First-principles data

A neutral Cl vacancy defect (VCl) in rock-salt KCl (32-atom cell) was studied in r²SCAN, where its net spin moment of the cell equals 1.002 μB and its largest spin moment on one atom equals 0.011 μB.